amorphous InGaZnO₄ with a low mass density of 5.53 g cm⁻³, O atom (bonded to 1 Ga and 2 Zn; to 1 Ga and 3 Zn without the defect; 2.24 Å from the defect) at interstitial H (charge -1; as a hydroxyl; nearest metals Zn at 2.4 Å, Zn at 2.4 Å, Ga at 2.5 Å, In at 2.9 Å and Ga at 2.9 Å) by LAK on r²SCAN geometries (remark: such values missed their lab check; a learned potential made the glass; metals trap two of the electrons, and in HSE06 such forms are almost never as stable as charge +1; includes a lasting rearrangement of the glass) → ¹⁷O quadrupole coupling C_Q (eQV_zz/h) 3.74 MHz